DFT results

filled skutterudite LaFe4Sb12, Ru_Fe center, 25% Ru substitution by MS2 (remark: doubtful) -> density of states N(E) averaged over approximately E_F ± 0.4 eV 0.226 states/eV per atom, spin polarisation in the vicinity of the Fermi level -69.34 %
WRuN (P4/nmm) by PBEsol -> density of states N(E) averaged over approximately E_F ± 0.4 eV 0.659 states/eV per atom
V6FeNi (Pm-3) by PBEsol -> density of states N(E) averaged over approximately E_F ± 0.4 eV 0.967 states/eV per atom
SrAl2Si2 (P-3m1), neutral Sr_Al center, 45 atoms per supercell by PBE -> density of states N(E) averaged over approximately E_F ± 0.4 eV 0.179 states/eV per atom